DFT results

ZnGa₂SiS₆ [P2], without spin polarization by r²SCAN+rVV10 -> ρ 3.39 g/cc, cohesive energy (E_coh) 3.93 eV atom⁻¹
Cr₂VO₅ [C2/c] by r²SCAN+U -> enthalpy of formation -2.4 eV atom⁻¹
Mn₂CoRh [Immm] by r²SCAN -> compression modulus 139 GPa
MnIr2B [P-6m2] by r²SCAN -> magnetic moment per atom 0.0 μ_B/atom
CoNi₆Ga [P4/mmm] by r²SCAN -> magnetic moment per atom 0.7 μ_B/atom
Y₃Ga₈ [C2/m], without spin polarization by r²SCAN -> enthalpy of formation -0.6 eV atom⁻¹
V₆InSn [Pmma], (011) surface plane by r²SCAN -> surface energy 1.6 J m-2
MgCr2ZrTe5 [Pmn21] by r²SCAN+rVV10 -> volume 26 Å^3/atom
AsF5 [P63/mmc], (0001) surface by r²SCAN+rVV10 -> surface energy 0.1 J m-2
YMoSe₃ [C2/m] by r²SCAN+rVV10 -> enthalpy of formation -1.3 eV atom⁻¹
SrHfN2 [P4/nmm] by r²SCAN -> ρ 7.33 g/cc, cohesive energy (E_coh) 6.05 eV atom⁻¹
vanadyl molybdate [P4/n] by r²SCAN -> enthalpy of formation -2.3 eV atom⁻¹
Pt₃S₂ [Pnnm] by r²SCAN+rVV10 -> ρ 12.98 g/cc, decomposition energy ΔE_d (compound minus competing phases) 23 meV/atom, cohesive energy (E_coh) 5.30 eV atom⁻¹, N(E_F) 0.38 per eV per atom
Mn₂Al₉ [P2₁/c] by r²SCAN -> enthalpy of formation -0.1 eV atom⁻¹
Co9Si [R-3m] by r²SCAN -> ρ 8.52 g/cc, decomposition energy ΔE_d (compound minus competing phases) 10 meV/atom, cohesive energy (E_coh) 4.81 eV atom⁻¹, N(E_F) 0.90 per eV per atom
SrOs2O6 [Pmma] by r²SCAN -> largest atomic magnetic moment 0.87 μ_B, volume magnetization μ_0M 0.00 T, energy of the lowest non-ferromagnetic order relative to the ferromagnetic state -172.6 meV per magnetic atom